First-principles data

monoclinic (P21/c) ZrO2 with Y on 6.25% of the cation sites and V on 6.25% of the cation sites, stress-free, one quasi-random Zr28Y2V2O64 cell by r2SCAN+rVV10 -> mean static permittivity (at fixed strain) 21.5, lowest principal static permittivity (at fixed strain) 16.8, middle principal static permittivity (at fixed strain) 22.9, highest principal static permittivity (at fixed strain) 25.0
polar orthorhombic (Pca21) ZrO2 with S on 1.56% of the anion sites, stress-free, Zr32O63S cell by r2SCAN -> mean static permittivity (at fixed strain) 26.4, static permittivity along the long axis a (at fixed strain) 22.6, static permittivity along b (at fixed strain) 28.6, static permittivity along the polar axis c (at fixed strain) 28.0
Y/Sb co-substituted rutile TiO2 (1 Y and 1 Sb per 16 f.u., each replacing one Ti), minimum-energy arrangement among those tried, cell and ions relaxed to zero stress, Cm, a ≤ b along the undistorted rutile axes, single-domain state, fixed cell, 0 K by PBEsol (remark: the same calculation in r2SCAN+rVV10 missed its lab check; the rutile cell can't hold a distortion that may lower it; a very soft mode makes the permittivity uncertain along one axis; functionals disagree on how polar it is; the cell is polar, so this may be a frozen ferroelectric's response; undoped rutile TiO2 comes out much too soft) -> mean static permittivity 222, static permittivity along a 268, static permittivity along b 268, static permittivity along c 128
polar Pca2₁ HfO2 with cation-site fractions of 6.25% Al and 3.12% W, fully relaxed Hf29Al2WO64 supercell, one special quasi-random structure by HSE06 -> mean static permittivity (at fixed strain) 23.7, static permittivity along the long axis a (at fixed strain) 18.7, static permittivity along b (at fixed strain) 26.1, static permittivity along the polar axis c (at fixed strain) 26.4
SrZrO3 (perovskite, 8 f.u.) with 1 Sc-for-Zr and 1 Ta-for-Zr substitutions, lowest-energy arrangement among those sampled, no residual stress, space group P-1, pseudocubic axes a ≤ b ≤ c, single domain, 0 K, constant-strain conditions by PBEsol (remark: the same calculation in r2SCAN+rVV10 missed its lab check; its force constants are noisier than usual) -> mean static permittivity 38.8, static permittivity along a 38.5, static permittivity along b 38.8, static permittivity along c 39.2
C-substituted t-phase ZrO2 (space group P42/nmc), 1.56% of anion sites C, 1.56% of O sites vacant for charge compensation, unstrained Zr32CO62 supercell by r2SCAN+rVV10 (remark: this method missed its lab check) -> mean static permittivity (at fixed strain) 45.0, lowest principal static permittivity (at fixed strain) 19.4, middle principal static permittivity (at fixed strain) 57.7, highest principal static permittivity (at fixed strain) 57.8
polar o-ZrO2 co-doped with cation-site La (6.25%) and anion-site Cl (3.12%), fully relaxed Zr30La2O62Cl2 supercell, one special quasi-random structure by PBEsol -> mean static permittivity (at fixed strain) 27.7, static permittivity along the long axis a (at fixed strain) 24.0, static permittivity along b (at fixed strain) 30.1, static permittivity along the polar axis c (at fixed strain) 29.1
BaZrO3 (perovskite, 8 f.u.) with 1 Y-for-Zr and 1 Nb-for-Zr substitutions, lowest-energy arrangement among those sampled, no residual stress, space group P4/m, pseudocubic axes a ≤ b ≤ c, single domain, 0 K, constant-strain conditions by LDA (remark: the same calculation in r2SCAN+rVV10 missed its lab check) -> mean static permittivity 69.1, static permittivity along a 82.3, static permittivity along b 82.3, static permittivity along c 42.8
P21/c-phase Hf0.5Zr0.5O2 with 6.25% of cation sites La, 6.25% of cation sites Gd and 3.12% of O sites vacant to compensate charge, fully relaxed Hf14Zr14La2Gd2O62 supercell, one special quasi-random structure by PBEsol -> mean static permittivity (at fixed strain) 20.6, lowest principal static permittivity (at fixed strain) 17.6, middle principal static permittivity (at fixed strain) 21.6, highest principal static permittivity (at fixed strain) 22.7
polar orthorhombic (Pca21) ZrO2 with Ba on 6.25% of the cation sites and Ta on 12.5% of the cation sites, stress-free, one quasi-random Zr26Ta4Ba2O64 cell by r2SCAN -> mean static permittivity (at fixed strain) 29.2, static permittivity along the long axis a (at fixed strain) 24.9, static permittivity along b (at fixed strain) 32.3, static permittivity along the polar axis c (at fixed strain) 30.3
tetragonal (P42/nmc) phase of ZrO2 doped with Sc on 12.5% of cation sites, with 3.12% of the O sites vacant for charge compensation, lattice-matched to the polar phase's (001) plane under -2% biaxial strain, own minimum-energy orientation, cation disorder from a single Zr28Sc4O62 SQS by r2SCAN (remark: the same calculation in r2SCAN+rVV10 missed its lab check) -> mean static permittivity (at fixed strain) 38.2, static permittivity normal to the film (at fixed strain, with its fourfold axis along the film's normal) 20.6, lowest principal static permittivity (at fixed strain) 20.6, middle principal static permittivity (at fixed strain) 40.0, highest principal static permittivity (at fixed strain) 54.1
polar Pca2₁ Hf0.5Zr0.5O2 with cation-site fractions of 6.25% Mg and 12.5% Ta, fully relaxed Hf13Zr13Ta4Mg2O64 supercell, one special quasi-random structure by HSE06 -> mean static permittivity (at fixed strain) 23.8, static permittivity along the long axis a (at fixed strain) 20.4, static permittivity along b (at fixed strain) 25.8, static permittivity along the polar axis c (at fixed strain) 25.3
P42/nmc-phase ZrO2 whose cation sites are 6.25% Y and whose anion sites are 3.12% Cl, fully relaxed Zr30Y2O62Cl2 supercell, one special quasi-random structure by LDA (remark: the same calculation in r2SCAN+rVV10 missed its lab check; linear only in small fields) -> mean static permittivity (at fixed strain) 48.9, lowest principal static permittivity (at fixed strain) 20.7, middle principal static permittivity (at fixed strain) 52.0, highest principal static permittivity (at fixed strain) 74.1
TiO2 (anatase, 16 f.u.) with Lu on 1 of the Ti sites and F on 1 of the O sites, lowest-energy arrangement found, relaxed stress-free, SG Pm, a ≤ b per the ideal anatase lattice, single domain at 0 K with strain fixed by r2SCAN+rVV10 with PBEsol's Born charges and ε∞ (remark: this method missed its lab check; functionals disagree on whether it's polar; the cell is polar, so this may be a frozen ferroelectric's response) -> mean static permittivity 62.2, static permittivity along a 50.7, static permittivity along b 110, static permittivity along c 25.9
Pca21 ZrO2 with N replacing 1.56% of the anions and H replacing 1.56% of the anions, unstrained Zr32O62NH supercell by PBEsol -> mean static permittivity (at fixed strain) 26.2, static permittivity along the long axis a (at fixed strain) 22.8, static permittivity along b (at fixed strain) 28.1, static permittivity along the polar axis c (at fixed strain) 27.8
P21/c Hf0.5Zr0.5O2 with 12.5% of the cations replaced by Y and 6.25% by Mo, fully relaxed Hf13Zr13Y4Mo2O64 supercell, one special quasi-random structure by PBEsol -> mean static permittivity (at fixed strain) 21.1, lowest principal static permittivity (at fixed strain) 16.8, middle principal static permittivity (at fixed strain) 22.1, highest principal static permittivity (at fixed strain) 24.3
perovskite-type SrTiO3/CaTiO3 superlattice with (001) interfaces, 3 and 1 cation planes in turn, stress-free, space group Pmc21, pseudocubic axes a ≤ b, single domain at 0 K and fixed strain by PBEsol (remark: the same calculation in r2SCAN+rVV10 missed its lab check; a very soft mode makes the permittivity uncertain normal to the layers; functionals disagree over twofold along one direction; the cell is polar, so this may be a frozen ferroelectric's response; omits the quantum motion that keeps real SrTiO3 non-polar) -> mean static permittivity 382, static permittivity normal to the layers 710, static permittivity along a 220, static permittivity along b 220, static permittivity along c 710
polar orthorhombic (Pca21) Hf0.5Zr0.5O2 with C on 3.12% of the anion sites and compensating vacancies on 3.12% of the O sites, stress-free, one quasi-random Hf16Zr16C2O60 cell by r2SCAN -> mean static permittivity (at fixed strain) 25.0, static permittivity along the long axis a (at fixed strain) 21.5, static permittivity along b (at fixed strain) 26.4, static permittivity along the polar axis c (at fixed strain) 27.3
perovskite-type BaTiO3/BaSnO3 superlattice with (001) interfaces, 3 and 1 cation planes in turn, stress-free, space group Amm2, pseudocubic axes a ≤ b, single domain at 0 K and fixed strain by LDA (remark: the same calculation in r2SCAN+rVV10 missed its lab check; the cell is polar, so this may be a frozen ferroelectric's response; its symmetry isn't settled) -> mean static permittivity 41.3, static permittivity normal to the layers 51.3, static permittivity along a 36.3, static permittivity along b 36.3, static permittivity along c 51.3
rock-salt MgO with 1 Ti and 2 Li on Mg sites in a 16-formula-unit supercell, lowest-energy arrangement among those sampled, no residual stress, space group I4/mmm, pseudocubic axes a ≤ b ≤ c, single domain, 0 K, constant-strain conditions by PBEsol (remark: the same calculation in r2SCAN+rVV10 missed its lab check; r2SCAN+rVV10 misses the rise in permittivity seen in real (Be,Mg)O films) -> mean static permittivity 13.7, static permittivity along a 13.6, static permittivity along b 13.7, static permittivity along c 13.7
polar Pca2₁ HfO2 with cation-site fractions of 3.12% Ba and 3.12% Mo, fully relaxed Hf30BaMoO64 supercell, one special quasi-random structure by r2SCAN+rVV10 -> mean static permittivity (at fixed strain) 23.6, static permittivity along the long axis a (at fixed strain) 20.8, static permittivity along b (at fixed strain) 25.7, static permittivity along the polar axis c (at fixed strain) 24.3
t-HfO2 (space group P42/nmc) with 3.12% of the anion sites occupied by Se, unstrained Hf32O62Se2 supercell by r2SCAN (remark: the same calculation in r2SCAN+rVV10 missed its lab check; the tetragonal cell is distorted, and is tetragonal only on average) -> mean static permittivity (at fixed strain) 28.6, lowest principal static permittivity (at fixed strain) 19.3, middle principal static permittivity (at fixed strain) 30.5, highest principal static permittivity (at fixed strain) 35.9
perovskite SrZrO3 with 1 Zn for Zr and 2 Nb for Zr in 8 formula units, lowest arrangement found, stress-free, space group P-1, pseudocubic axes a ≤ b ≤ c, single domain at 0 K and fixed strain by r2SCAN+rVV10 with PBEsol's Born charges and ε∞ (remark: this method missed its lab check) -> mean static permittivity 45.9, static permittivity along a 45.2, static permittivity along b 46.4, static permittivity along c 46.1
monoclinic (P21/c) ZrO2 with Ge on 3.12% of the cation sites and Ce on 3.12% of the cation sites, stress-free, one quasi-random Zr30GeCeO64 cell by LDA -> mean static permittivity (at fixed strain) 19.9, lowest principal static permittivity (at fixed strain) 16.5, middle principal static permittivity (at fixed strain) 20.4, highest principal static permittivity (at fixed strain) 22.6